Calculated properties

Task: estimate the DFT-HSE06 result for nitrogen replacing oxygen (N_{O}) in θ-Al2O3 (C2/m) (charge 0, spin 1/2, on the O site with 3 Al at a mean 1.79 Å, about Cs symmetry, nucleus: O with 4 Al at 1.79 to 2.00 Å, 2.86 Å from the atom with the most spin, mean of 2 alike).
Answer: smallest-magnitude principal value of the ¹⁷O hyperfine tensor 0.39 MHz, ¹⁷O HFC principal value A_ii (second largest in magnitude) 0.43 MHz, oxygen-17 hyperfine interaction tensor eigenvalue farthest from zero -3.39 MHz and core-polarization contribution to the ¹⁷O isotropic hyperfine coupling constant 0.70 MHz

Q: What does DFT-HSE06 give for a nitrogen–hydrogen defect pair (N_{O}–H_{i}) in wurtzite ZnO (P63mc) (charge +1, spin 1/2, about Cs symmetry, nucleus: O with 4 Zn at 1.89 to 2.00 Å, 3.21 Å from the atom with the most spin)?
A: The smallest-magnitude principal value of the ¹⁷O hyperfine tensor is 1.56 MHz, the ¹⁷O HFC principal value A_ii (second largest in magnitude) is 1.60 MHz, the oxygen-17 hyperfine interaction tensor eigenvalue farthest from zero is -21.4 MHz and the core-polarization contribution to the ¹⁷O isotropic hyperfine coupling constant is 6.52 MHz.